At the HSE06-D3(BJ)//r2SCAN+rVV10 level, the reaction Si3H8(g) + H* → SiH3* + Si2H6(g) (exchange with a surface group; the molecule's Si atom gives one of its own H atoms to the leaving group, and takes the surface's) at a surface Si atom on H-covered Si(110) (1.25 nm² cell) (remark: not checked against measurements) shows an adsorption energy before reaction (negative if bound) of -0.49 eV, a reaction energy (from the separated reactants to the separated products) of -0.24 eV, a reaction energy (from the separated reactants to the adsorbed products, before desorption) of -0.53 eV and a desorption energy of the gaseous product of 0.29 eV.